DFT results

| Formula | Symmetry | Method | Result |
|---|---|---|---|
| rhombohedral CaSc₃O₄ | No. 166 | r2SCAN | density ρ 4.30 g/cm³; energy relative to competing phases 103 meV/atom; cohesive energy (E_coh) 6.32 eV atom⁻¹; total DOS at the Fermi energy 0.35 per eV per atom |
| monoclinic Cr₃Al₂Ge₄ | No. 5 | r2SCAN | net magnetization 0.00 μB/atom |
| TaVN | P4/nmm | r2SCAN | volume 11.5 Å³ per atom |
| Li2BaSiTe4 | I-42m | r²SCAN+rVV10 | volume 31.2 Å³ per atom |
| Mg2Cu3Zn | P63/mmc | PBEsol | volume 14.2 Å³ per atom |
| monoclinic AlSiO₂N | No. 9 | r2SCAN | modulus of elasticity in shear 66 GPa; E-modulus 167 GPa |
| trigonal Mo₂Re | No. 164 | r²SCAN+rVV10 | bulk modulus K 315 GPa |
| orthorhombic BeAl₂Te₄(010) surface | No. 38 | r²SCAN+rVV10 | surface formation energy 0.37 J/m2 |